First-principles data

ordered Mg1.4Zn0.6NiO3 (space group P1)
functional: r2SCANh
remark: the magnetic order is undecided
net spin moment: 0.00 μB/atom

ScTi2GeN2 (space group R-3m)
functional: r2SCAN
net spin moment: 0.00 μB/atom

MnFe3PTe2Cl2 (space group Pc)
functional: r2SCAN
remark: the magnetic order is undecided
net spin moment: 0.00 μB/atom

NaHf2Ta5Bi (space group P4/nmm)
functional: r2SCAN
net spin moment: 0.00 μB/atom

Ni2GaSb (space group Cmcm)
functional: r2SCAN
net spin moment: 0.00 μB/atom

arsenic tritelluride (space group Cm)
functional: r2SCAN+rVV10
net spin moment: 0.00 μB/atom

Sc2Hf2ZrCoNi4Sn5 (space group C2)
functional: r2SCAN
remark: the magnetic order is undecided
net spin moment: 0.13 μB/atom

PbLa6O4(PO4)4 (space group P-1)
functional: HSE06
net spin moment: 0.00 μB/atom

MgSb2Te2 (space group P-3m1)
functional: r2SCAN+rVV10
net spin moment: 0.00 μB/atom

Ba3(PO4)2 (space group R-3m)
functional: r2SCAN
net spin moment: 0.00 μB/atom

copper nitrate (space group Cmc21)
functional: r2SCAN+U
net spin moment: 0.00 μB/atom

LaBiO2Te (space group I4mm)
functional: r2SCAN+rVV10
net spin moment: 0.00 μB/atom